sphalerite ZnTe, Ge substitutional on Zn (Ge_{Zn}), lowest-energy structure taken separately for each charge / r2SCAN (remark: not checked against measurements) / triply degenerate eigenvalue of the elastic dipole tensor (q = +2, EF = Ev, > 0 for dilatation of the crystal): 4.8 eV
cubic GaAs, W substitutional on Ga (W_{Ga}), lowest-energy structure taken separately for each charge / HSE06 / triply degenerate eigenvalue of the elastic dipole tensor (q = -1, EF = Ev, > 0 for dilatation of the crystal): 1.1 eV
cubic BAs (F4̄3m, No. 216), Cr substitutional on B (Cr_{B}), lowest-energy structure taken separately for each charge / DD-r2SCAN (remark: not checked against measurements) / triply degenerate eigenvalue of the elastic dipole tensor (q = +1, EF = Ev, > 0 for dilatation of the crystal): 14.3 eV
fluorite CaF₂, He interstitial (Heᵢ), at the global minimum of its migration energy profile / HSE06 (remark: not checked against measurements) / diagonal component of the isotropic elastic dipole tensor, P11 = P22 = P33 (charge state 0, positive for lattice expansion): 1.4 eV
zinc-blende CdTe (F-43m), Y on Cd's site, in its lowest form at each charge / r2SCAN (remark: not checked against measurements) / triply degenerate eigenvalue of the elastic dipole tensor (q = +1, EF = Ev, > 0 for dilatation of the crystal): 4.9 eV